DFT results

ordered Hf$_{0.25}$Zr$_{0.75}$O$_{2}$ (C222), point defect $\mathrm{V_{O}}^{0}$ (site 3 of 3), 36-atom supercell, referenced to the pure elements by HSE06 hybrid DFT -> defect formation energy 6.56 eV
La$_{2}$Cu$_{2}$GeSn (P-6m2), point defect $\mathrm{Sn_{Ge}}^{0}$, 24-atom supercell, referenced to the pure elements by HSE06 hybrid DFT (remark: doubtful: it includes the strain energy of another functional's geometry) -> defect formation energy 0.18 eV
calcium manganese nickel oxide Ca$_{3}$MnNiO$_{6}$ (R-3c), point defect $\mathrm{Sn_{Mn}}$, substituted fraction x = 1/4 by r2SCAN meta-GGA (remark: not the ground state) -> a 9.186 Å, cell length c 10.59 Å, ⟨d⟩ from the doped site to its 6 NNs 2.035 Å, change in average atomic volume 2.737 %
zirconium titanium niobium nitride Zr$_{3}$Ti$_{2}$NbN$_{6}$ (P3m1) by PET-MAD-S 1.6 (machine-learned potential) -> elastic stiffness coefficient c$_{44}$ 174.2 GPa, ν (Hill average) 0.263
Sn2Sb2STe4 (P-3m1), Br substituting for Te (6-fold site), 1 in 16 by rVV10 -> substitution energy -0.58 eV
FeCoZn, (110) film, about 10 Å thick by DFT (PBEsol) -> computed electronic band gap 0.00 eV
intermetallic TiPt$_{3}$CuAg (Pm) by rev-vdW-DF2 -> average DOS within approximately ±0.4 eV of the Fermi level 0.439 states/eV per atom
In8P5As2Sb (Amm2), neutral P-on-In antisite (site 4 of 4), 32-atom cell, from the pure elements by DFT-LDA (remark: doubtful: it includes the strain energy of another functional's geometry) -> defect formation energy 2.05 eV
HfFeNiSi2 (I-4m2) by BEEF-vdW -> average DOS within approximately ±0.2 eV of the Fermi level 0.569 states/eV per atom
magnesium indium vanadium oxide MgIn$_{2}$VO$_{6}$ (R3), point defect $\mathrm{Vac_{O}}^{0}$ (4-fold site), cell size N$_{atoms}$ = 40 by HSE06 hybrid DFT -> average DOS within approximately ±0.4 eV of the Fermi level 0.000 states/eV per atom, net spin magnetization integrated over the cell 4 Bohr magnetons, max. atomic spin moment m$_{s}$ 0.837 Bohr magnetons
intermetallic Nb$_{2}$WCo$_{4}$Cu (Pmmm) by r2SCAN meta-GGA -> a 3.667 Å, length of lattice vector b 3.675 Å, cell length c 7.561 Å, calculated density 10.90 g/cm³, average nearest-neighbor distance ⟨d$_{NN}$⟩ 2.555 Å, average nearest-neighbor distance around Cu (CN = 12) 2.680 Å
vanadium carbide V$_{3}$C (Cmcm) by r2SCAN+rVV10 -> average DOS within approximately ±0.4 eV of the Fermi level 0.519 states/eV per atom
intermetallic HfNb$_{2}$Sn (P2$_{1}$/m) by PET-OMAD-S (machine-learned potential) (remark: doubtful) -> lowest optical-branch frequency at the BZ center (negative for an imaginary mode) 47.82 cm⁻¹
intermetallic GdGa$_{2}$(10-11) surface (P6/mmm), d$_{slab}$ = 10.8 Å by HSEsol -> computed electronic band gap 0.00 eV
monoclinic WO$_{3}$ (P2$_{1}$/c) by DD-r2SCANH -> computed largest gap near E$_{F}$ 3.507 eV, computed gap between the highest occupied and lowest unoccupied levels 3.507 eV [experimental value: band gap 2.8 eV (monoclinic)]
Pd3AuBi2Sb6 (R-3), P substituting for Bi, 1 in 8 by HSE06 hybrid DFT (remark: doubtful: it includes the strain energy of another functional's geometry) -> substitution energy 0.17 eV
indium tin sulfide In$_{2}$Sn$_{3}$S$_{7}$ (P2$_{1}$/m), point defect $\mathrm{V_{Sn}}^{0}$ (site 2 of 3), 48-atom supercell, referenced to the pure elements by MS1 (remark: doubtful: it includes the strain energy of another functional's geometry) -> defect formation energy 1.11 eV
intermetallic Ag$_{3}$CuCo$_{2}$Sn$_{2}$ (R-3m) by HSE06 hybrid DFT (remark: doubtful) -> degree of spin polarisation around E$_{F}$ -11.56 %, max. atomic spin moment m$_{s}$ 1.989 Bohr magnetons
Ba$_{2}$AuO$_{2}$F (R-3m) by SevenNet-0+D3(BJ) (machine-learned potential) -> bulk modulus B$_{0}$ 48 GPa
intermetallic YIn$_{3}$ (C2/m), point defect $\mathrm{In_{Y}}^{0}$ (site 2 of 2), cell size N$_{atoms}$ = 36 by HSE06 hybrid DFT -> average DOS within approximately ±0.4 eV of the Fermi level 0.367 states/eV per atom
yttrium zirconium nitride YZrN$_{2}$ (P4/mmm), (110) surface plane, d$_{slab}$ = 4.7 Å by HSE06 hybrid DFT -> average DOS within approximately ±0.2 eV of the Fermi level 0.385 states/eV per atom
magnesium scandium molybdenum oxide MgSc$_{2}$MoO$_{6}$ (R3), point defect $\mathrm{Sc_{Mo}}^{0}$, cell size N$_{atoms}$ = 40 by DFT (PBEsol) -> net spin magnetization integrated over the cell 5 Bohr magnetons, max. atomic spin moment m$_{s}$ 0.904 Bohr magnetons
intermetallic NbIr$_{2}$Cu (I4/mmm) by DFT-LDA -> average DOS within approximately ±0.4 eV of the Fermi level 0.608 states/eV per atom
RhSeSO$_{8}$ (Cm) by r2SCAN+D3(BJ) -> max. atomic spin moment m$_{s}$ 0.564 Bohr magnetons
lutetium palladium arsenide LuPdAs (P31m), point defect $\mathrm{Ni_{Pd}}$, substituted fraction x = 1/9 by HSE06 hybrid DFT -> substitution energy 0.88 eV
ordered In$_{0.25}$Al$_{0.75}$N (Pm) by HSE06 hybrid DFT -> computed largest gap near E$_{F}$ 3.458 eV, computed gap between the highest occupied and lowest unoccupied levels 3.458 eV
WMoAl2 (P4mm), neutral Mo vacancy, 32-atom cell by DFT (PBEsol) -> average DOS within approximately ±0.4 eV of the Fermi level 0.504 states/eV per atom
intermetallic NiAg$_{2}$Al$_{5}$ (R3m) by PET-OMat-S (machine-learned potential) -> formation enthalpy -0.06 eV atom⁻¹
ordered Mg$_{0.5}$Zn$_{0.5}$O(100) surface (P4/nmm), d$_{slab}$ = 4.5 Å by r2SCAN+rVV10 -> surface energy σ 2.42 J m-2
MnRu5Al4 (P4/mmm), (110) surface, 8.4 Å film by r2SCAN meta-GGA -> work function Φ 4.76 eV
vanadium boride VB (I4$_{1}$/amd) by r2SCAN meta-GGA -> a 2.989 Å, cell length c 16.05 Å, calculated density 5.721 g/cm³, average nearest-neighbor distance ⟨d$_{NN}$⟩ 2.011 Å, average nearest-neighbor distance around V (CN = 7) 2.248 Å [experimental value: VB (orthorhombic, Cmcm): density 5.6 g/cm³ (theoretical density)]
aluminum hafnium niobium oxide AlHfNbO$_{6}$ (P4$_{2}$nm) by r2SCAN meta-GGA -> computed electronic band gap 2.89 eV